DFT results

Q: What does r2SCAN+rVV10 give for a nanosheet of MoSeTe (P6$_3$mc) (2 layers) (remark: doubtful)?
A: The hole conductivity effective mass (directional harmonic mean) is 1.964 m0.

Task: estimate the LDA result for CoPdSi2 (P21).
Answer: DOS(E$_F$) 0.443 states/eV per atom